Q: What does HSE06 give for KNa5H6 (C2/m)?
A: The theoretical band gap is 4.47 eV.

Task: estimate the r2SCAN result for V4Ru5Ge (P4/mmm).
Answer: reflectance (450 nm) 62 %, reflectance (550 nm) 59 %, reflectance (633 nm) 58 % and reflectance (650 nm) 58 %